WTi2C3 [P-3m1] by DFT-r2SCAN => formation energy from the elements -0.7 eV atom⁻¹
Cd4Hg2Rb2Te7 [P4_2nm] by DFT-HSE06 => computed minimum vertical gap between the valence and conduction bands 1.74 eV, computed band gap in the presence of spin-orbit coupling 1.53 eV, crystal density 5.68 g cm⁻³, formation energy ΔEcp relative to the most competing phases 14 meV/atom
AgTe2 [Pa-3] by r2SCAN+rVV10 => crystal density 7.15 g cm⁻³, formation energy ΔEcp relative to the most competing phases 10 meV/atom, E_coh 2.76 eV atom⁻¹, density of states at the Fermi level 0.59 per eV per atom
BeCu2SiSe4 [I-4] by DFT-r2SCAN => shear modulus 39 GPa, E-modulus 99 GPa